We ran PBEsol on Cu1 Ni1 P2 Sr1 (C2, No. 5) and found that its atomic volume is 15.4 A^3/atom. When C2HgN2Se2 (P21/c) is calculated with vdW-DF3-opt2, the atomic volume is 21.2 A^3/atom. When Ir3 O8 Sn1 (Immm, No. 71) is calculated with r²SCAN, the atomic volume is 11.0 A^3/atom. We ran PBEsol on Au1 Co3 Sn2 (P-3m1, No. 164) (FM state) and found that its atomic volume is 14.3 A^3/atom.